Relaxed structures from a DFT study of As on Ga's site near the interface of HfO2 on GaAs(110)

They can include metastable forms and reference structures, such as a clean host or a free molecule. Learned potentials proposed many of the starting structures, and made any amorphous part.

A periodic cell (As49Ga47H4Hf39O78, charge -1, net moment 1 μB), relaxed in r2SCAN:
217
Lattice="11.3358 0 0 0 12.0234 0 -0.0142 0.5917 27.5038" pbc="T T T"
Ga 8.239 2.285 0.12
As 1.224 0.109 0.296
As 6.917 4.383 0.275
Ga 2.794 2.057 0.423
As 1.282 4.058 0.418
Ga 8.694 10.398 0.491
Ga 8.506 6.187 0.642
As 7.34 8.342 0.645
Ga 2.648 10.165 0.572
As 1.276 8.089 0.698
Ga 2.609 6.035 0.797
Ga 5.85 0.223 2.168
As 9.813 2.195 2.21
As 4.34 10.281 2.323
Ga 0.01 0.24 2.411
As 4.248 2.122 2.398
Ga 5.63 4.149 2.374
Ga 11.294 4.114 2.475
As 4.329 6.2 2.47
Ga 5.687 8.252 2.49
As 9.936 6.169 2.589
As 9.938 10.276 2.57
Ga 11.248 8.239 2.706
As 7.055 0.177 4.333
Ga 8.495 2.154 4.318
As 1.414 0.245 4.436
As 7.019 4.118 4.387
As 1.44 4.202 4.426
As 1.601 8.293 4.418
Ga 2.917 10.334 4.352
Ga 2.884 2.199 4.451
Ga 8.376 6.132 4.486
Ga 2.87 6.22 4.461
As 7.079 8.216 4.485
Ga 8.495 10.243 4.558
As 9.922 2.129 6.34
Ga 5.685 0.191 6.374
Ga 11.294 4.155 6.401
As 4.25 10.229 6.422
Ga 11.288 12.12 6.446
As 4.25 2.177 6.478
Ga 5.662 4.177 6.45
As 9.724 6.016 6.472
As 4.26 6.195 6.491
Ga 5.658 8.211 6.476
As 10 10.054 6.462
As 0.34 7.736 6.558
Ga 8.505 2.168 8.35
As 1.435 4.22 8.375
Ga 8.571 10.175 8.431
As 7.117 12.17 8.366
As 1.385 0.192 8.476
Ga 2.809 2.185 8.471
As 7.039 4.136 8.488
Ga 2.9 6.189 8.549
Ga 8.419 6.151 8.493
As 7.076 8.21 8.479
Ga 2.872 10.28 8.47
As 1.593 8.223 8.698
As 9.972 2.205 10.337
Ga 0.055 4.206 10.367
As 9.92 6.181 10.447
Ga 5.695 12.204 10.354
As 4.205 2.138 10.499
Ga 5.618 4.129 10.488
Ga 5.644 8.236 10.465
As 4.229 10.242 10.495
As 9.982 10.163 10.496
Ga 0.016 12.204 10.538
As 4.297 6.179 10.57
Ga 0.045 8.157 10.57
As 7.292 12.199 12.226
Ga 8.521 2.279 12.273
As 1.513 4.171 12.342
Ga 8.389 6.217 12.363
As 7.048 4.183 12.462
As 7.027 8.233 12.468
Ga 8.572 10.125 12.492
Ga 2.74 10.209 12.498
Ga 2.89 2.123 12.594
As 1.454 8.112 12.605
As 1.353 12.222 12.648
Ga 2.973 6.139 12.671
Ga 5.672 12.109 13.935
As 10.031 2.336 14.235
Ga 11.323 4.502 14.163
As 9.668 6.245 14.424
Ga 11.183 8.198 14.441
As 4.156 10.235 14.42
Ga 5.699 4.16 14.531
Ga 5.654 8.252 14.522
As 4.336 2.067 14.577
Ga 11.125 12.213 14.633
As 9.782 10.189 14.694
As 4.308 6.183 14.779
H 8.961 2.383 15.306
O 1.164 5.059 15.439
O 6.492 11.695 15.6
H 6.595 8.488 15.746
O 7.028 4.13 15.966
O 0.407 8.024 16.343
O 0.085 0.716 16.525
Hf 4.371 11.943 16.616
Hf 8.331 5.621 16.739
Hf 1.565 6.264 16.834
O 8.661 7.909 17.222
O 9.072 3.83 17.316
Hf 10.239 9.08 17.333
O 6.534 6.311 17.434
Hf 7.233 11.622 17.387
O 3.086 1.201 17.48
O 5.858 1.207 17.474
O 2.735 10.763 17.482
Hf 10.396 2.339 17.637
Hf 6.928 2.877 17.625
O 3.235 7.505 17.635
O 8.534 1.321 17.698
O 2.888 4.932 17.725
O 5.378 10.524 17.777
O 8.979 10.672 17.824
O 5.094 3.794 17.851
Hf 4.638 5.958 18.004
O 0.233 5.542 18.055
Hf 1.3 12.199 18.065
O 1.083 2.482 18.203
Hf 3.215 3.034 18.387
Hf 3.709 9.31 18.479
O 8.717 5.964 18.75
O 0.072 10.435 18.679
Hf 7.422 7.584 18.931
O 10.814 0.953 19.137
O 10.63 7.953 19.06
O 5.28 7.775 19.231
O 7.248 11.809 19.496
Hf 10.547 5.947 19.648
Hf 9.324 11.716 19.605
O 7.159 3.238 19.661
O 10.422 3.481 19.682
O 2.155 9.083 19.863
O 7.695 9.29 19.889
O 1.933 0.686 19.991
O 4.35 2.152 20.043
O 4.922 5.242 19.98
O 2.261 3.756 20.058
O 4.206 10.38 20.22
Hf 0.721 2.424 20.437
Hf 0.164 9.169 20.375
Hf 6.28 10.492 20.653
O 7.251 6.834 20.831
Hf 8.781 3.409 20.933
O 8.928 1.267 20.974
Hf 5.533 3.465 20.973
O 0.674 6.399 21.043
O 10.131 10.618 21.089
Hf 3.492 0.602 21.245
O 9.41 5.3 21.237
Hf 5.261 6.804 21.266
O 3.289 7.077 21.446
Hf 2.267 5.176 21.559
O 5.423 12.113 21.623
O 10.045 8.05 21.684
Hf 3.126 9.174 21.744
O 5.293 8.835 21.878
O 0.163 1.291 22.085
O 0.886 3.711 22.111
O 7.221 4.348 22.124
O 4.111 4.295 22.247
O 1.141 8.93 22.234
O 7.535 10.866 22.343
O 2.893 1.882 22.582
Hf 8.179 6.274 22.587
O 3.05 11.07 22.57
O 5.929 2.324 22.709
Hf 9.195 9.584 22.743
Hf 9.666 0.9 22.864
O 9.327 2.999 22.852
Hf 0.202 7.258 23.068
O 5.872 6.512 23.184
O 7.739 8.278 23.343
O 1.785 5.899 23.381
Hf 6.257 12.282 23.415
O 9.994 6.063 23.623
Hf 0.937 2.433 23.747
O 10.026 11.151 23.8
Hf 5.795 8.655 23.92
O 3.533 8.819 23.936
O 7.913 1.147 24.047
Hf 4.227 3.053 23.966
Hf 7.61 3.194 24.018
O 10.257 8.611 24.18
O 5.534 10.609 24.304
O 4.586 0.967 24.494
O 7.815 5.339 24.488
O 10.707 1.458 24.612
Hf 3.402 11.398 24.561
O 1.717 12.466 24.665
O 2.423 3.229 24.828
O 4.013 5.048 24.798
O 0.182 4.231 24.883
O 5.927 3.536 25.017
Hf 5.826 5.688 25.213
O 0.88 7.285 25.159
Hf 2.034 5.263 25.292
O 0.961 9.895 25.31
Hf 9.824 5.103 25.389
Hf 11.301 11.683 25.403
O 5.683 7.627 25.57
Hf 2.544 8.548 25.669
O 8.831 3.383 25.773
Hf 10.729 8.591 26.092
O 3.415 10.325 26.305
O 3.107 6.779 26.417
O 9.739 6.807 26.57
O 10.01 10.446 26.598
H 3.846 2.638 26.779
H 6.431 8.912 26.949
As 7.053 0.737 27.478

A periodic cell (As49Ga47H4Hf39O78, charge +2), relaxed in HSE06:
217
Lattice="11.3358 0 0 0 12.0234 0 -0.0142 0.5917 27.5038" pbc="T T T"
Ga 8.184 2.268 0.07
As 1.267 0.107 0.299
As 6.886 4.37 0.282
Ga 2.86 2.034 0.435
As 1.36 4.018 0.447
Ga 8.684 10.362 0.438
Ga 8.501 6.147 0.605
As 7.333 8.301 0.642
Ga 2.657 10.149 0.564
Ga 2.635 6.017 0.796
As 1.304 8.073 0.759
Ga 5.873 0.175 2.201
As 9.81 2.169 2.171
Ga 0.025 0.242 2.374
As 4.337 2.112 2.422
Ga 11.323 4.058 2.433
Ga 5.682 4.179 2.414
As 4.313 10.234 2.371
As 9.959 6.111 2.542
As 4.325 6.211 2.51
Ga 5.706 8.237 2.487
As 9.957 10.264 2.526
Ga 11.189 8.196 2.658
Ga 8.546 2.154 4.281
As 1.444 0.227 4.406
As 7.111 0.166 4.364
Ga 2.966 2.153 4.437
As 1.483 4.128 4.388
As 7.109 4.143 4.433
Ga 8.499 10.195 4.45
Ga 2.906 10.294 4.409
Ga 2.887 6.13 4.499
Ga 8.473 6.169 4.451
As 1.467 8.202 4.518
As 7.105 8.192 4.492
As 9.931 2.179 6.336
Ga 5.723 0.179 6.375
Ga 0.113 4.128 6.396
Ga 5.713 4.159 6.446
As 4.284 10.213 6.423
Ga 0.107 0.231 6.454
As 4.299 2.163 6.479
As 4.307 6.177 6.481
As 9.945 6.153 6.472
As 0.039 8.19 6.521
Ga 5.689 8.203 6.476
As 9.958 10.215 6.495
Ga 8.543 2.183 8.371
As 1.475 4.171 8.404
As 7.119 4.182 8.442
Ga 2.873 10.276 8.422
As 7.152 12.178 8.357
As 1.421 0.203 8.513
Ga 2.89 2.166 8.485
Ga 2.903 6.141 8.478
Ga 8.507 6.21 8.522
As 1.476 8.192 8.522
As 7.091 8.206 8.479
Ga 8.549 10.164 8.569
As 9.984 2.208 10.344
Ga 5.695 12.183 10.345
Ga 0.079 4.191 10.394
Ga 5.642 4.191 10.444
As 4.27 2.155 10.488
As 4.256 6.224 10.519
As 9.94 6.16 10.477
Ga 5.647 8.242 10.473
As 4.191 10.214 10.47
As 10.007 10.178 10.537
Ga 0.011 8.145 10.572
Ga 0.035 12.226 10.579
As 7.285 12.19 12.208
Ga 8.49 2.292 12.259
As 1.539 4.172 12.338
As 7.022 4.207 12.443
Ga 8.377 6.222 12.384
As 7.026 8.241 12.46
Ga 8.566 10.132 12.531
Ga 2.731 10.223 12.513
Ga 2.925 2.135 12.596
As 1.464 8.121 12.559
Ga 2.973 6.147 12.664
As 1.369 12.247 12.659
Ga 5.68 12.111 13.94
As 10.014 2.36 14.193
Ga -0.002 4.51 14.157
As 9.678 6.251 14.408
Ga 11.177 8.207 14.425
As 4.166 10.239 14.406
Ga 5.688 4.173 14.546
Ga 5.644 8.255 14.516
As 4.353 2.07 14.565
As 4.295 6.198 14.744
As 9.8 10.206 14.677
Ga 11.11 12.254 14.651
H 8.971 2.441 15.286
O 1.167 5.088 15.416
O 6.469 11.691 15.602
H 6.62 8.471 15.717
O 7.01 4.143 15.96
O 0.397 8.041 16.305
O 0.073 0.752 16.512
Hf 4.363 11.951 16.631
Hf 8.318 5.636 16.745
Hf 1.563 6.274 16.833
O 8.655 7.897 17.21
O 9.044 3.833 17.312
Hf 10.23 9.073 17.344
O 6.521 6.315 17.439
Hf 7.227 11.63 17.389
O 3.071 1.218 17.464
O 5.849 1.21 17.468
O 2.728 10.78 17.483
Hf 6.916 2.882 17.628
O 3.233 7.505 17.632
O 8.523 1.327 17.69
Hf 10.378 2.355 17.663
O 2.887 4.936 17.703
O 5.361 10.532 17.777
O 8.97 10.667 17.806
O 5.086 3.802 17.867
O 0.223 5.561 18.042
Hf 4.631 5.955 18.026
Hf 1.291 12.222 18.063
O 1.073 2.48 18.21
Hf 3.197 3.042 18.388
Hf 3.692 9.317 18.478
O 8.711 5.968 18.744
O 0.046 10.442 18.681
Hf 7.415 7.584 18.932
O 10.809 0.955 19.133
O 10.627 7.957 19.059
O 5.269 7.769 19.238
O 7.256 11.801 19.488
Hf 10.542 5.945 19.644
Hf 9.327 11.71 19.598
O 7.148 3.23 19.665
O 10.412 3.477 19.675
O 2.145 9.093 19.867
O 7.675 9.288 19.88
O 1.929 0.697 19.988
O 4.327 2.16 20.049
O 4.895 5.246 19.994
O 2.237 3.771 20.051
O 4.199 10.376 20.219
Hf 0.714 2.425 20.441
Hf 0.155 9.176 20.378
Hf 6.271 10.494 20.646
O 7.24 6.83 20.827
Hf 8.769 3.403 20.93
O 8.937 1.263 20.978
Hf 5.517 3.467 20.968
O 0.661 6.385 21.05
O 10.116 10.613 21.088
Hf 3.487 0.6 21.245
O 9.396 5.294 21.226
Hf 5.251 6.823 21.255
O 3.282 7.08 21.459
Hf 2.264 5.17 21.566
O 5.421 12.12 21.61
O 10.049 8.057 21.685
Hf 3.114 9.175 21.741
O 5.279 8.842 21.885
O 0.159 1.295 22.092
O 0.902 3.697 22.126
O 7.208 4.339 22.115
O 1.133 8.929 22.236
O 4.097 4.274 22.252
O 7.518 10.85 22.346
O 2.887 1.866 22.604
Hf 8.168 6.264 22.575
O 3.059 11.07 22.571
O 5.925 2.324 22.719
Hf 9.188 9.586 22.738
Hf 9.664 0.912 22.87
O 9.306 2.999 22.86
Hf 0.192 7.253 23.053
O 5.866 6.519 23.179
O 7.742 8.27 23.337
O 1.769 5.905 23.385
Hf 6.255 12.276 23.402
O 9.98 6.065 23.617
Hf 0.958 2.408 23.746
O 10.028 11.15 23.799
Hf 5.811 8.662 23.908
O 7.903 1.144 24.048
Hf 4.215 3.04 23.967
Hf 7.573 3.186 23.994
O 3.526 8.85 23.951
O 10.245 8.605 24.186
O 5.537 10.611 24.313
O 4.591 0.955 24.492
O 7.802 5.32 24.474
O 10.72 1.449 24.618
Hf 3.425 11.378 24.557
O 1.716 12.42 24.679
O 3.992 5.051 24.782
O 2.42 3.217 24.855
O 0.179 4.237 24.913
O 5.908 3.549 25.02
Hf 5.802 5.694 25.17
O 0.879 7.282 25.18
Hf 2.021 5.253 25.28
Hf 9.802 5.088 25.361
O 0.951 9.861 25.37
Hf 11.297 11.668 25.386
O 5.684 7.631 25.558
Hf 2.553 8.537 25.659
O 8.799 3.376 25.792
Hf 10.733 8.568 26.074
O 3.409 10.307 26.325
O 3.101 6.774 26.437
O 9.736 6.77 26.574
O 10.001 10.427 26.602
H 3.922 2.599 26.804
H 6.413 8.812 26.955
As 7.021 0.693 27.498

A periodic cell (As49Ga47H4Hf39O78, charge +1, net moment 1 μB), relaxed in HSE06:
217
Lattice="11.3358 0 0 0 12.0234 0 -0.0142 0.5917 27.5038" pbc="T T T"
Ga 8.203 2.27 0.086
As 1.252 0.102 0.299
As 6.897 4.371 0.28
Ga 2.836 2.037 0.428
As 1.337 4.028 0.438
Ga 8.691 10.367 0.455
Ga 8.507 6.155 0.619
As 7.337 8.307 0.646
Ga 2.656 10.149 0.566
As 1.293 8.073 0.736
Ga 2.628 6.021 0.795
Ga 5.86 0.186 2.188
As 9.812 2.174 2.182
Ga 0.02 0.237 2.387
As 4.305 2.11 2.409
Ga 11.316 4.072 2.447
Ga 5.66 4.165 2.398
As 4.321 10.242 2.359
As 4.323 6.206 2.502
Ga 5.703 8.237 2.493
As 9.958 10.258 2.539
As 9.956 6.124 2.559
Ga 11.221 8.199 2.684
As 7.086 0.17 4.349
Ga 8.529 2.152 4.29
As 1.439 0.224 4.413
Ga 2.943 2.161 4.439
As 1.472 4.143 4.401
As 7.074 4.127 4.412
Ga 2.908 10.289 4.397
Ga 8.449 6.138 4.466
Ga 2.88 6.154 4.493
As 1.512 8.223 4.504
As 7.105 8.189 4.493
Ga 8.488 10.212 4.467
As 9.926 2.172 6.337
Ga 5.711 0.18 6.375
Ga 0.065 4.133 6.397
Ga 5.699 4.159 6.447
As 4.276 10.214 6.426
Ga 0.071 0.219 6.453
As 4.284 2.164 6.478
As 9.875 6.079 6.464
As 4.299 6.179 6.485
As 0.025 8.185 6.53
Ga 5.685 8.204 6.477
As 9.922 10.266 6.487
Ga 8.531 2.181 8.366
As 1.466 4.184 8.392
Ga 2.878 10.267 8.444
As 7.131 12.184 8.368
As 1.417 0.196 8.504
Ga 2.868 2.171 8.482
As 7.091 4.167 8.459
Ga 2.899 6.16 8.494
Ga 8.491 6.18 8.502
As 7.096 8.202 8.477
Ga 8.543 10.179 8.543
As 1.517 8.203 8.567
As 9.984 2.209 10.341
Ga 0.075 4.198 10.383
Ga 5.692 12.196 10.355
As 4.248 2.154 10.496
Ga 5.633 4.176 10.457
As 4.266 6.214 10.529
As 9.939 6.169 10.462
Ga 5.651 8.241 10.466
As 4.209 10.226 10.482
As 10.007 10.17 10.524
Ga 0.038 8.146 10.559
Ga 0.031 12.22 10.565
As 7.295 12.193 12.212
Ga 8.502 2.291 12.261
As 1.533 4.174 12.338
As 7.032 4.202 12.447
Ga 8.386 6.221 12.372
As 7.03 8.238 12.459
Ga 8.573 10.128 12.516
Ga 2.737 10.219 12.509
Ga 2.913 2.133 12.598
As 1.462 8.12 12.573
Ga 2.975 6.147 12.663
As 1.365 12.239 12.656
Ga 5.685 12.108 13.936
As 10.023 2.356 14.203
Ga -0.002 4.511 14.158
As 9.677 6.252 14.41
Ga 11.182 8.206 14.429
As 4.168 10.238 14.41
Ga 5.695 4.169 14.54
Ga 5.651 8.253 14.515
As 4.355 2.066 14.565
Ga 11.117 12.245 14.644
As 9.797 10.203 14.681
As 4.301 6.193 14.752
H 8.975 2.428 15.292
O 1.166 5.08 15.427
O 6.474 11.693 15.605
H 6.619 8.471 15.723
O 7.016 4.139 15.964
O 0.402 8.037 16.315
O 0.078 0.745 16.515
Hf 4.368 11.951 16.625
Hf 8.323 5.63 16.741
Hf 1.567 6.273 16.833
O 8.658 7.899 17.213
O 9.051 3.83 17.313
Hf 10.233 9.075 17.339
O 6.527 6.312 17.439
Hf 7.229 11.626 17.39
O 3.077 1.216 17.466
O 5.855 1.209 17.472
O 2.733 10.779 17.483
Hf 6.921 2.88 17.629
O 3.237 7.505 17.634
O 8.529 1.324 17.695
Hf 10.384 2.35 17.655
O 2.891 4.936 17.708
O 5.366 10.531 17.776
O 8.973 10.667 17.811
O 5.091 3.799 17.866
O 0.233 5.561 18.05
Hf 4.635 5.955 18.02
Hf 1.297 12.22 18.062
O 1.078 2.48 18.209
Hf 3.204 3.041 18.388
Hf 3.698 9.317 18.477
O 8.716 5.967 18.743
O 0.053 10.442 18.679
Hf 7.42 7.581 18.93
O 10.815 0.956 19.133
O 10.63 7.958 19.059
O 5.274 7.767 19.235
O 7.258 11.801 19.491
Hf 10.546 5.948 19.645
Hf 9.33 11.714 19.596
O 7.152 3.231 19.665
O 10.416 3.478 19.676
O 2.149 9.094 19.866
O 7.676 9.286 19.88
O 1.934 0.697 19.988
O 4.334 2.159 20.048
O 4.903 5.244 19.991
O 2.245 3.768 20.052
O 4.205 10.374 20.218
Hf 0.718 2.426 20.438
Hf 0.159 9.177 20.376
Hf 6.276 10.493 20.648
O 7.244 6.829 20.827
Hf 8.774 3.404 20.93
O 8.939 1.264 20.976
Hf 5.522 3.467 20.971
O 0.665 6.385 21.05
O 10.119 10.615 21.086
Hf 3.491 0.602 21.245
O 9.399 5.296 21.227
Hf 5.256 6.82 21.255
O 3.286 7.079 21.455
Hf 2.267 5.17 21.566
O 5.423 12.118 21.613
O 10.052 8.058 21.683
Hf 3.118 9.174 21.741
O 5.282 8.839 21.883
O 0.162 1.295 22.088
O 0.903 3.698 22.121
O 7.213 4.338 22.117
O 1.137 8.928 22.232
O 4.102 4.277 22.252
O 7.522 10.852 22.345
O 2.891 1.869 22.599
Hf 8.17 6.265 22.578
O 3.058 11.07 22.567
O 5.927 2.324 22.718
Hf 9.192 9.585 22.739
Hf 9.667 0.91 22.869
O 9.311 2.998 22.857
Hf 0.195 7.253 23.056
O 5.87 6.517 23.179
O 7.743 8.271 23.335
O 1.774 5.904 23.384
Hf 6.257 12.277 23.405
O 9.982 6.066 23.618
Hf 0.956 2.411 23.745
O 10.027 11.151 23.798
Hf 5.808 8.659 23.91
O 3.528 8.848 23.949
O 7.907 1.144 24.045
Hf 4.22 3.041 23.968
Hf 7.585 3.187 24.002
O 10.249 8.606 24.182
O 5.538 10.61 24.309
O 4.592 0.955 24.49
O 7.806 5.322 24.476
O 10.72 1.45 24.613
Hf 3.422 11.379 24.556
O 1.718 12.428 24.674
O 2.422 3.221 24.845
O 3.999 5.048 24.787
O 0.181 4.236 24.903
O 5.915 3.546 25.018
Hf 5.809 5.691 25.181
O 0.878 7.283 25.172
Hf 2.025 5.255 25.283
Hf 9.809 5.092 25.368
O 0.952 9.868 25.352
Hf 11.3 11.67 25.39
O 5.688 7.629 25.558
Hf 2.548 8.54 25.664
O 8.809 3.379 25.788
Hf 10.731 8.572 26.077
O 3.409 10.312 26.318
O 3.102 6.774 26.428
O 9.736 6.778 26.571
O 10.003 10.429 26.599
H 3.897 2.604 26.793
H 6.421 8.829 26.956
As 7.034 0.7 27.495

A periodic cell (As49Ga47H4Hf39O78), relaxed in HSE06:
217
Lattice="11.3358 0 0 0 12.0234 0 -0.0142 0.5917 27.5038" pbc="T T T"
Ga 8.223 2.274 0.101
As 1.239 0.097 0.298
As 6.91 4.373 0.276
Ga 2.814 2.039 0.422
As 1.314 4.037 0.427
Ga 8.699 10.373 0.47
Ga 8.514 6.163 0.632
As 7.342 8.315 0.647
Ga 2.657 10.15 0.566
As 1.286 8.075 0.712
Ga 2.622 6.024 0.792
Ga 5.854 0.202 2.175
As 9.816 2.181 2.193
As 4.336 10.256 2.339
Ga 0.016 0.235 2.399
As 4.276 2.111 2.399
Ga 5.643 4.152 2.383
Ga 11.31 4.089 2.46
As 4.324 6.2 2.49
Ga 5.699 8.238 2.494
As 9.953 6.139 2.574
As 9.96 10.254 2.551
Ga 11.252 8.205 2.701
As 7.068 0.175 4.338
Ga 8.517 2.151 4.301
As 1.436 0.223 4.419
Ga 2.919 2.174 4.443
As 7.043 4.114 4.394
As 1.461 4.165 4.413
Ga 2.92 10.292 4.374
Ga 8.422 6.114 4.48
Ga 2.878 6.182 4.481
As 7.099 8.187 4.49
As 1.561 8.251 4.473
Ga 8.476 10.222 4.481
As 9.928 2.165 6.338
Ga 5.699 0.18 6.376
Ga 0.013 4.154 6.398
Ga 5.685 4.163 6.448
As 4.266 10.217 6.427
Ga 0.038 0.197 6.452
As 4.27 2.167 6.477
As 9.81 6.051 6.461
As 4.287 6.184 6.488
As 0.026 8.172 6.533
Ga 5.677 8.207 6.477
As 9.894 10.275 6.482
Ga 8.521 2.18 8.359
As 1.455 4.201 8.381
As 7.117 12.187 8.376
As 1.413 0.189 8.496
Ga 2.843 2.178 8.478
As 7.065 4.152 8.475
Ga 2.893 6.183 8.513
Ga 8.47 6.155 8.486
As 7.093 8.197 8.478
Ga 8.535 10.185 8.524
Ga 2.883 10.258 8.466
As 1.547 8.216 8.615
As 9.983 2.209 10.338
Ga 0.07 4.205 10.374
Ga 5.69 12.209 10.364
As 4.223 2.152 10.502
Ga 5.622 4.159 10.471
As 4.275 6.202 10.541
As 9.935 6.177 10.451
Ga 5.649 8.239 10.463
As 4.228 10.239 10.496
As 10.005 10.163 10.516
Ga 0.06 8.147 10.558
Ga 0.026 12.214 10.553
As 7.303 12.197 12.217
Ga 8.513 2.289 12.264
As 1.527 4.176 12.339
Ga 8.393 6.219 12.363
As 7.039 4.195 12.453
As 7.031 8.234 12.461
Ga 8.577 10.124 12.505
Ga 2.742 10.214 12.505
Ga 2.9 2.129 12.599
As 1.461 8.117 12.591
Ga 2.976 6.146 12.664
As 1.361 12.23 12.654
Ga 5.688 12.105 13.933
As 10.03 2.351 14.214
Ga -0.002 4.511 14.16
As 9.676 6.251 14.413
Ga 11.187 8.205 14.436
As 4.169 10.238 14.415
Ga 5.699 4.164 14.537
Ga 5.655 8.252 14.516
As 4.354 2.062 14.565
Ga 11.123 12.234 14.638
As 9.793 10.198 14.687
As 4.306 6.188 14.761
H 8.975 2.414 15.297
O 1.164 5.072 15.437
O 6.478 11.696 15.607
H 6.614 8.475 15.734
O 7.02 4.133 15.969
O 0.406 8.033 16.329
O 0.083 0.738 16.518
Hf 4.372 11.951 16.619
Hf 8.328 5.623 16.739
Hf 1.571 6.271 16.834
O 8.661 7.901 17.216
O 9.059 3.827 17.315
Hf 10.235 9.076 17.336
O 6.534 6.309 17.439
Hf 7.23 11.622 17.391
O 3.081 1.214 17.468
O 5.86 1.206 17.476
O 2.737 10.778 17.483
Hf 10.39 2.344 17.647
Hf 6.926 2.877 17.63
O 3.241 7.505 17.636
O 8.534 1.321 17.7
O 2.895 4.934 17.713
O 5.37 10.529 17.776
O 8.975 10.667 17.817
O 5.095 3.796 17.865
Hf 4.639 5.955 18.012
O 0.242 5.561 18.059
Hf 1.301 12.217 18.062
O 1.082 2.48 18.208
Hf 3.21 3.039 18.388
Hf 3.704 9.316 18.476
O 8.721 5.964 18.741
O 0.058 10.442 18.678
Hf 7.424 7.578 18.928
O 10.819 0.956 19.133
O 10.631 7.959 19.061
O 5.279 7.764 19.232
O 7.259 11.799 19.493
Hf 10.549 5.95 19.647
Hf 9.331 11.717 19.596
O 7.157 3.231 19.666
O 10.42 3.478 19.678
O 2.153 9.094 19.864
O 7.676 9.283 19.88
O 1.938 0.696 19.988
O 4.34 2.158 20.047
O 4.911 5.242 19.989
O 2.252 3.764 20.052
O 4.21 10.37 20.217
Hf 0.721 2.426 20.436
Hf 0.162 9.177 20.375
Hf 6.28 10.49 20.651
O 7.248 6.827 20.826
Hf 8.778 3.405 20.931
O 8.94 1.265 20.975
Hf 5.527 3.467 20.973
O 0.67 6.385 21.05
O 10.122 10.616 21.084
Hf 3.494 0.603 21.245
O 9.402 5.297 21.229
Hf 5.26 6.816 21.254
O 3.29 7.077 21.45
Hf 2.27 5.17 21.565
O 5.424 12.115 21.615
O 10.056 8.058 21.681
Hf 3.122 9.172 21.741
O 5.286 8.836 21.881
O 0.164 1.295 22.084
O 0.903 3.699 22.116
O 7.218 4.338 22.118
O 1.141 8.926 22.229
O 4.107 4.279 22.251
O 7.525 10.854 22.344
O 2.894 1.871 22.595
Hf 8.172 6.265 22.581
O 3.056 11.069 22.562
O 5.928 2.322 22.715
Hf 9.195 9.584 22.739
Hf 9.67 0.906 22.867
O 9.316 2.996 22.854
Hf 0.198 7.253 23.058
O 5.874 6.515 23.177
O 7.743 8.272 23.334
O 1.781 5.903 23.381
Hf 6.259 12.277 23.406
O 9.985 6.066 23.618
Hf 0.955 2.415 23.743
O 10.025 11.15 23.796
Hf 5.805 8.655 23.912
O 3.531 8.846 23.945
O 7.911 1.143 24.042
Hf 4.225 3.041 23.968
Hf 7.597 3.187 24.009
O 10.254 8.607 24.177
O 5.539 10.608 24.305
O 4.592 0.954 24.488
O 7.811 5.325 24.478
O 10.721 1.449 24.609
Hf 3.418 11.379 24.554
O 1.72 12.435 24.669
O 2.424 3.224 24.836
O 4.007 5.043 24.791
O 0.184 4.235 24.892
O 5.922 3.541 25.016
Hf 5.817 5.686 25.191
O 0.879 7.283 25.162
Hf 2.03 5.255 25.284
O 0.954 9.874 25.332
Hf 9.818 5.095 25.374
Hf 11.304 11.671 25.394
O 5.692 7.625 25.557
Hf 2.543 8.541 25.667
O 8.821 3.381 25.781
Hf 10.73 8.576 26.08
O 3.41 10.315 26.309
O 3.104 6.773 26.418
O 9.739 6.787 26.568
O 10.008 10.431 26.595
H 3.875 2.609 26.783
H 6.434 8.847 26.952
As 7.049 0.712 27.49
